Calculated properties

rutile SnO2, H–Ga defect pair (H_i–Ga_Sn), charge +1, spin 1/2, about C1 symmetry, nucleus: Ga with 6 O at 1.88 to 2.25 Å, part of the defect, 2.25 Å from the atom with the most spin by PBEsol on HSE06 geometries (remark: the isotropic part lacks core polarization) => ⁶⁹Ga isotropic hyperfine coupling -27.0 MHz, dipolar hyperfine coupling T(⁶⁹Ga) (A∥ = A_iso + 2T) 0.26 MHz
α-GaN, substitutional Rh on the Ga site (Rh_Ga), charge 0, spin 1, about C3v symmetry, nucleus: Ga with 4 N at 1.94 to 1.96 Å, 3.22 Å from the atom with the most spin, mean of 3 alike by HSE06 (remark: the isotropic part lacks core polarization) => ⁶⁹Ga isotropic hyperfine coupling 17.5 MHz, dipolar hyperfine coupling T(⁶⁹Ga) (A∥ = A_iso + 2T) 1.30 MHz
β-Ga2O3 (space group C2/m, no. 12), Hf–Ca defect pair (Hf_Ga–Ca_Ga), charge +1, spin 1/2, on the Ga site with 6 O at a mean 2.00 Å and the Ga site with 6 O at a mean 2.00 Å, about C1 symmetry, nucleus: Ga with 6 O at 1.93 to 2.07 Å, 2.07 Å from the atom with the most spin by PBEsol on HSE06 geometries (remark: the isotropic part lacks core polarization) => ⁶⁹Ga isotropic hyperfine coupling -36.6 MHz, dipolar hyperfine coupling T(⁶⁹Ga) (A∥ = A_iso + 2T) -0.35 MHz
zinc-blende GaAs (space group F-43m), As on Ga's site next to Ga on As's site, charge -1, spin 1/2, about C3v symmetry, nucleus: Ga with 4 As at 2.45 to 2.46 Å, 6.11 Å from the atom with the most spin, mean of 6 alike by r²SCAN on HSE06 geometries (remark: this charge is never the stable one; the isotropic part lacks core polarization; in a test radical the isotropic part was over 25% off the all-electron value) => ⁶⁹Ga isotropic hyperfine coupling 73.4 MHz, dipolar hyperfine coupling T(⁶⁹Ga) (A∥ = A_iso + 2T) 1.81 MHz
cubic GaP, H–vacancy defect pair (H_i–V_P), charge -1, spin 1/2, about Cs symmetry, nucleus: Ga with 1 H at 1.59 Å and 3 P at 2.35 to 2.38 Å, 3.75 Å from the atom with the most spin by r²SCAN on HSE06 geometries (remark: the isotropic part lacks core polarization; in a test radical the isotropic part was over 25% off the all-electron value) => ⁶⁹Ga isotropic hyperfine coupling 300 MHz, dipolar hyperfine coupling T(⁶⁹Ga) (A∥ = A_iso + 2T) 14.4 MHz
monoclinic InGaZnO4 (indium gallium zinc oxide) (space group P2/m, no. 10), substitutional Au on the Ga site (Au_Ga), Ga and Zn ordered in rows, charge -1, spin 1/2, about Cs symmetry, nucleus: Ga with 5 O at 1.91 to 1.97 Å, 3.12 Å from the atom with the most spin by DD-PBE0 on HSE06 geometries (remark: the isotropic part lacks core polarization) => ⁶⁹Ga isotropic hyperfine coupling -23.8 MHz, dipolar hyperfine coupling T(⁶⁹Ga) (A∥ = A_iso + 2T) 0.58 MHz